DFT results

Within LAK on r2SCAN geometries, a Ga atom (bonded to 4 O; 3.99 Å from the defect) at an O vacancy with one H 2.8 Å away (charge -1; as H on metal; the missing O was bonded to 2 Ga and 2 Zn; the metals nearest to the vacant site are Ga at 1.5 Å, Ga at 1.6 Å, Zn at 2.5 Å, Zn at 2.8 Å and Ga at 3.6 Å) in underdense amorphous InGaZnO4 of density 5.24 g/cm³ (remark: such values missed their lab check; a learned potential made the glass; metals trap two of the electrons, and in HSE06 such forms are almost never as stable as charge +1) is found to have a ⁷¹Ga quadrupole coupling constant (C_Q) of 20.3 MHz.
A Ga atom (bonded to 5 O; 3.07 Å from the defect) at interstitial H (charge +1; as a hydroxyl; nearest metals Zn at 2.6 Å, Ga at 2.8 Å, In at 2.8 Å, In at 2.8 Å and Ga at 2.9 Å) in amorphous In-Ga-Zn oxide (In:Ga:Zn = 2:1:3) was studied in HSE06 on r2SCAN geometries (remark: such values missed their lab check; a learned potential made the glass; includes a lasting rearrangement of the glass), where its ⁷¹Ga quadrupole coupling constant (C_Q) equals -4.4 MHz.
A Ga atom (bonded to 4 O at 1.82 to 1.86 Å) in amorphous Ga2O3 (defect-free, quenched sample 5) was studied in DFT-r2SCAN (remark: such values missed their lab check; a learned potential made the glass), where its ⁷¹Ga quadrupole coupling constant (C_Q) equals 11.4 MHz and its EFG asymmetry parameter η equals 0.73.
A Ga atom (bonded to 4 O; 3.25 Å from the defect) at an O vacancy with one H 3.0 Å away (charge -1; as H on metal; the missing O was bonded to 2 Ga and 1 Zn; the metals nearest to the vacant site are Zn at 1.8 Å, In at 2.0 Å, In at 2.5 Å, Ga at 3.3 Å and Ga at 3.5 Å) in amorphous phase of In-Ga-Zn-O with 2:3:1 cation stoichiometry was studied in DFT-r2SCAN (remark: such values missed their lab check; a learned potential made the glass; metals trap two of the electrons, and in HSE06 such forms are almost never as stable as charge +1; includes a lasting rearrangement of the glass), where its ⁷¹Ga quadrupole coupling constant (C_Q) equals 20.1 MHz and its EFG asymmetry parameter η equals 0.69.
Within DFT-r2SCAN, a Ga atom (bonded to 5 O at 1.86 to 2.02 Å) in amorphous Ga-Zn oxide (Ga:Zn = 5:1) (defect-free, quenched sample 7) (remark: such values missed their lab check; a learned potential made the glass) is found to have a ⁷¹Ga quadrupole coupling constant (C_Q) of 9.3 MHz and an EFG asymmetry parameter η of 0.78.
Within LAK on r2SCAN geometries, a Ga atom (bonded to 4 O; 3.10 Å from the defect) at interstitial H (charge -1; as H on metal; nearest metals In at 1.9 Å, In at 2.3 Å, Ga at 3.0 Å, Ga at 3.1 Å and In at 3.2 Å) in indium gallium oxide (amorphous, 2 In per 1 Ga) (remark: such values missed their lab check; a learned potential made the glass; usually not the lowest form at this charge) is found to have a ⁷¹Ga quadrupole coupling constant (C_Q) of 21.9 MHz.
A Ga atom (with a share of the trapped electrons; neighbours O at 1.89, 1.89, 2.02 and 2.16 Å; nearest metal In at 2.72 Å; 1.71 Å from the defect) at an O vacancy holding one H (charge -1; as H on metal; the missing O was bonded to 1 In and 3 Ga; nearest metals In at 1.5 Å, Ga at 1.7 Å, Ga at 2.1 Å, Ga at 2.7 Å and Ga at 3.0 Å) in amorphous In-Ga oxide (In:Ga = 1:1) was studied in LAK on r2SCAN geometries (remark: such values missed their lab check; a learned potential made the glass; metals trap two of the electrons, and in HSE06 such forms are almost never as stable as charge +1; includes a lasting rearrangement of the glass), where its ⁷¹Ga quadrupole coupling constant (C_Q) equals -18.0 MHz and its EFG asymmetry parameter η equals 0.80.
Within LAK on r2SCAN geometries, a Ga atom (bonded to 4 O; 2.71 Å from the defect) at interstitial H (charge +1; as a hydroxyl; nearest metals Zn at 2.4 Å, Zn at 2.4 Å, Zn at 2.6 Å, Ga at 2.7 Å and Zn at 2.7 Å) in gallium zinc oxide (amorphous, 1 Ga per 1 Zn) (remark: such values missed their lab check; a learned potential made the glass; includes a lasting rearrangement of the glass) is found to have a ⁷¹Ga quadrupole coupling constant (C_Q) of 9.4 MHz.
A Ga atom (bonded to 4 O; to 5 O without the defect; 2.15 Å from the defect) at an O vacancy (charge 0; the missing O was bonded to 1 In and 2 Ga; nearest metals Ga at 1.5 Å, In at 1.9 Å, Ga at 2.2 Å, Ga at 3.4 Å and Ga at 3.5 Å) in amorphous phase of In-Ga-Zn-O with 3:2:1 cation stoichiometry was studied in HSE06 on r2SCAN geometries (remark: such values missed their lab check; a learned potential made the glass), where its ⁷¹Ga quadrupole coupling constant (C_Q) equals -11.4 MHz.
Within DFT-r2SCAN, a Ga atom (with a share of the trapped electrons; neighbours O at 1.88 and 1.89 Å; nearest metal Ga at 2.59 Å; 4.17 Å from the defect) at interstitial H (charge -1; as a hydroxyl; nearest metals Ga at 2.2 Å, Ga at 2.2 Å, Zn at 2.4 Å, Ga at 2.9 Å and Ga at 3.1 Å) in amorphous Ga-Zn oxide (Ga:Zn = 2:1) (remark: such values missed their lab check; a learned potential made the glass; metals trap two of the electrons) is found to have a ⁷¹Ga quadrupole coupling constant (C_Q) of 50.9 MHz and an EFG asymmetry parameter η of 0.56.
A Ga atom (bonded to 4 O at 1.83 to 1.88 Å) (the higher in coupling of 2 such) in amorphous In-Ga oxide (In:Ga = 1:2) (defect-free, quenched sample 5) was studied in HSE06 on r2SCAN geometries (remark: such values missed their lab check; a learned potential made the glass), where its ⁷¹Ga quadrupole coupling constant (C_Q) equals 11.7 MHz.
A Ga atom (bonded to 4 O; 3.42 Å from the defect) at an O vacancy holding one H (charge -1; as H on metal; the missing O was bonded to 1 In, 2 Ga and 1 Zn; nearest metals Ga at 1.7 Å, Zn at 2.1 Å, In at 2.3 Å, Ga at 2.6 Å and Ga at 3.4 Å) in amorphous In-Ga-Zn oxide (In:Ga:Zn = 1:4:1) was studied in DFT-r2SCAN (remark: such values missed their lab check; a learned potential made the glass; metals trap two of the electrons, and in HSE06 such forms are almost never as stable as charge +1; includes a lasting rearrangement of the glass), where its ⁷¹Ga quadrupole coupling constant (C_Q) equals 9.7 MHz and its EFG asymmetry parameter η equals 0.18.
Within HSE06 on r2SCAN geometries, a Ga atom (bonded to 4 O; 2.10 Å from the defect) at an O vacancy (charge +2; the missing O was bonded to 1 In, 2 Ga and 1 Zn; nearest metals Ga at 2.1 Å, Ga at 2.3 Å, In at 2.7 Å, Ga at 3.0 Å and Zn at 3.0 Å) in amorphous In-Ga-Zn oxide (In:Ga:Zn = 2:1:1) (remark: such values missed their lab check; a learned potential made the glass; includes a lasting rearrangement of the glass) is found to have a ⁷¹Ga quadrupole coupling constant (C_Q) of 16.6 MHz.
Within HSE06 on r2SCAN geometries, a Ga atom (bonded to 4 O at 1.83 to 1.85 Å) in amorphous In-Ga oxide (In:Ga = 1:5) (defect-free, quenched sample 6) (remark: such values missed their lab check; a learned potential made the glass) is found to have a ⁷¹Ga quadrupole coupling constant (C_Q) of 5.6 MHz.
A Ga atom (with a share of the trapped electrons; neighbours O at 1.84, 1.95 and 2.05 Å; nearest metal Zn at 2.45 Å; 1.38 Å from the defect) at an O vacancy (charge 0; the missing O was bonded to 1 Ga and 3 Zn; nearest metals Zn at 1.2 Å, Ga at 1.4 Å, Zn at 3.0 Å, Zn at 3.2 Å and Ga at 3.2 Å) in amorphous phase of In-Ga-Zn-O with 1:3:2 cation stoichiometry was studied in HSE06 on r2SCAN geometries (remark: such values missed their lab check; a learned potential made the glass; includes a lasting rearrangement of the glass), where its ⁷¹Ga quadrupole coupling constant (C_Q) equals -31.6 MHz and its EFG asymmetry parameter η equals 0.44.
A Ga atom (bonded to 4 O; 3.48 Å from the defect) at an O vacancy with one H 2.8 Å away (charge -1; as H on metal; the missing O was bonded to 3 Ga; the metals nearest to the vacant site are Ga at 1.5 Å, Ga at 1.6 Å, Ga at 2.5 Å, Zn at 3.3 Å and Zn at 3.7 Å) in gallium zinc oxide (amorphous, 1 Ga per 2 Zn) was studied in DFT-r2SCAN (remark: such values missed their lab check; a learned potential made the glass; metals trap two of the electrons, and in HSE06 such forms are almost never as stable as charge +1), where its ⁷¹Ga quadrupole coupling constant (C_Q) equals 10.9 MHz and its EFG asymmetry parameter η equals 0.67.